Computed values

r2SCAN gives Re7CN2 in P-3m1 a surface energy γ of the lowest-energy face in its most stable termination at the nitrogen-rich limit of 1.35 J/m² and a work function Φ for the most stable facet and termination at the N-rich limit of 6.81 eV.
r2SCAN predicts that MnFe2Sn3 in Cmmm has a crystallographic density D_x of 7.73 g/cc.
r2SCAN predicts that La2Pt5B2 (112) in P4/mmm has a specific surface energy of 0.76 J/m².
PBEsol predicts that VSn3 in P4_2/mnm has a crystallographic density D_x of 7.46 g/cc, a decomposition energy ΔE_d (compound minus competing phases) of 38 meV per atom and a density of states at the Fermi level of 0.62 per eV per atom.
r2SCAN+rVV10 predicts that the (001) surface of LiAl2SbTe2 in I-4m2 (against: TiO2) has a semilocal ionization energy of 3.96 eV and a CBM depth below vacuum (semi-local functional) of 2.33 eV.
r2SCAN+rVV10 gives Pt3Rh6Se16 (001) in P2/m an E_vac − E_F of 5.46 eV.
r2SCAN gives TaReSi4 in P6_422 a bulk modulus K of 224 GPa.
r2SCAN+rVV10 predicts that Li2CaMg2HfN4 in P-3m1 has a shear elastic modulus of 104 GPa and a modulus of elasticity in tension of 247 GPa.
HSE06 predicts that Mg2SiO4 in Pmma has a theoretical bandgap energy of 5.54 eV. Experimentally, Mg2SiO4 (forsterite, Pnma) has a band gap of 7.8 eV.
HSE06 with spin-orbit coupling gives BaPdS2 in Cmcm an offset of the lowest direct bandgap above the fundamental bandgap (HSE06 hybrid functional with spin–orbit interaction) of 0.00 eV and a HSE06 band gap reduction due to spin-orbit coupling of 0.01 eV.
r2SCAN gives LaBO3 (lanthanum borate) in P2_13 a bulk modulus K of 112 GPa.
RPBE against the same mixture relaxed again predicts that Sc4V6C9 in Cm (compare: mixture) has an E_RPBE(compound) − E_RPBE(competing-phase mixture) of 82 meV per atom.
r2SCAN, quasi-harmonic to first order gives Ni2ZrSb in P6_3/mmc a mean linear thermal expansion coefficient at 300 K from r2SCAN of 11.7 ppm/°C, a r2SCAN average linear TEC in the range 300–1000 K of 12.2 ppm/°C, a r2SCAN Grüneisen parameter γ at 300 K of 2.12, an α_V B_T (300 K, r²SCAN) of 5.37 MPa/K, a r2SCAN lattice thermal expansion coefficient (1/a)(da/dT) at 300 K of 9.0 ppm/°C and a linear thermal expansion coefficient along the b axis at 300 K (r2SCAN) of 9.0 ppm/°C.
rev-vdW-DF2 gives BaH2S4 in P2_1 a formation energy per atom of -0.70 eV/atom.
PBEsol predicts that the (111) surface of TiRe in Pm-3m has an E_vac − E_F of 4.12 eV.
r2SCAN+rVV10 gives TaS in I41md a bulk modulus K of 216 GPa.
r2SCAN+rVV10 predicts that CaGeAs in P4/nmm has a net magnetization of 0.00 μB/atom.
r2SCAN+rVV10 predicts that Be2V2O7 (001) in P-1 has a semilocal ionization energy of 8.43 eV and a CBM depth below vacuum (semi-local functional) of 6.68 eV.
r2SCAN gives Ti2PN in P63/mmc a formation energy per atom of -1.57 eV/atom.
r2SCAN gives the (110) surface of Sc2TiO5 in Cmcm (against: GaAs) a semilocal ionization energy of 6.68 eV and a CBM depth below vacuum (semi-local functional) of 3.05 eV.
r2SCAN+rVV10 predicts that YZrGe2 in Amm2 has a volume per atom of 20.4 Å3/atom.
r2SCAN predicts that NaAlO2 (sodium aluminate) in Cm has a crystallographic density D_x of 2.77 g/cc, a decomposition energy ΔE_d (compound minus competing phases) of 43 meV per atom and a cohesive energy per atom of 5.36 eV/atom. When NaAlO2 (β, Pna21) is measured, the density is 2.74 g/cm³.
r2SCAN predicts that ScMnB4 in Pbam has a largest atomic magnetic moment of 1.78 μ_B, a saturation magnetisation μ_0M_s of 0.00 T, an abs((N_↑ − N_↓)/(N_↑ + N_↓)) at E_F of 0.00 % and an energetic preference for ferromagnetism over the lowest-lying alternative ordering of -12 meV per magnetic atom.
r2SCAN+rVV10 gives ordered K0.25Na0.75GaTe2 in P422 a net magnetization of 0.00 μB/atom.
rev-vdW-DF2 predicts that CaSnF6 in P-31c has a volume per atom of 15.4 Å3/atom.
r2SCAN predicts that LaNiGa in P21/c has a formation energy per atom of -0.61 eV/atom.
r2SCAN predicts that Mg4Cu3Si2 in P312 has a theoretical bandgap energy of 0.00 eV.
r2SCAN+rVV10 predicts that In4GeTe4 in Pa-3 has a formation energy per atom of -0.34 eV/atom.
r2SCAN predicts that CsCuHfTe3 in Cmcm has a formation energy per atom of -0.93 eV/atom.
r2SCAN predicts that MoFeSn (110) in F-43m (no spin) has an E_vac − E_F of 4.55 eV.
r2SCAN+U predicts that a neutral titanium-site vacancy in Lu3TiO6 in Ia-3 (Ti-rich) has a formation energy of 3.51 eV.
r2SCANh predicts that Ca16La7BeSb8O48 in P1 has a formation energy per atom of -2.79 eV/atom.